compound  space group  case  theory  remark  result
Ir2Al8Ge  C2/m  -  DFT (PBEsol)  -  bulk modulus 133 GPa
YIr3 (100) surface  No. 12  4.3 Å film  HSE06 hybrid DFT  -  work function 4.26 eV
AgSn4  No. 12  neutral tin vacancy defect (Vac_Sn), 30-atom cell  HSE06 hybrid DFT  -  density of states within about 0.4 eV of the Fermi level 0.382 states/eV per atom
MgHfBi  P4/nmm  -  PET-OMat-S (machine-learned potential)  -  volume 24.5 Å³/atom
In4Al2PAs5  No. 156  neutral aluminum on the arsenic site (Al_As) (site 5 of 5), 36-atom cell, from the pure elements  DFT (PBEsol)  -  formation energy 2.49 eV
ZrS2  Cmc21  -  rev-vdW-DF2  -  volume 22.7 Å³/atom
La3Te2S  P-3m1  (11-20) surface, 8.6 Å film  HSE06 hybrid DFT  -  density of states within about 0.2 eV of the Fermi level 0.482 states/eV per atom
Sc3Se  No. 62  indium incorporated on the scandium sublattice (In_Sc) (14-fold site), 1 in 24  DFT (PBEsol)  -  density of states within about 0.4 eV of the Fermi level 1.012 states/eV per atom
Fe2CoNi4 (110) surface  No. 139  8.7 Å film  r2SCAN meta-GGA  -  mean distance to the nearest neighbour 2.432 Å; distance between the film's outermost nuclei 7.126 Å; shortest distance between two atoms 2.408 Å
L12 Fe3Pt  -  indium incorporated on the iron sublattice (In_Fe), 1 in 24  BEEF-vdW  doubtful  net spin moment of the cell 62.42 μB
MgZn2-type HfFe2  -  scandium incorporated on the hafnium sublattice (Sc_Hf), 1 in 12  DFT (PBEsol)  -  lattice constant a 4.861 Å; lattice constant c 7.921 Å; mean distance from the doped site to its 16 nearest neighbours 2.878 Å; change in volume per atom -0.028 %
La2Rh4AgAs3  No. 21  platinum incorporated on the rhodium sublattice (Pt_Rh) (site 2 of 3), 1 in 12  r2SCAN+SOC  doubtful: it includes the strain energy of another functional's geometry  substitution energy 0.46 eV
SrGaSi (11-20) surface  No. 187  22.9 Å film  r2SCAN meta-GGA  -  density of states within about 0.2 eV of the Fermi level 0.313 states/eV per atom
Cd2Zn3S2Se3  Imm2  Sb substituting for Zn (next to 2 S and 2 Se), 1 in 9  BLYP  doubtful: the moment doesn't fit the electron count, so bands are partly filled on this k-mesh  net spin moment of the cell 0.833 μB; largest spin moment on one atom 0.452 μB
Hf3Rh2PdGaAl2  Cm  Co substituting for Rh, 1 in 6  TM  doubtful: it includes the strain energy of another functional's geometry  substitution energy 0.87 eV
Zr3Ta4C7  No. 2  neutral carbon vacancy defect (Vac_C) (site 2 of 4), 42-atom cell  r2SCAN+SOC  -  density of states within about 0.4 eV of the Fermi level 0.238 states/eV per atom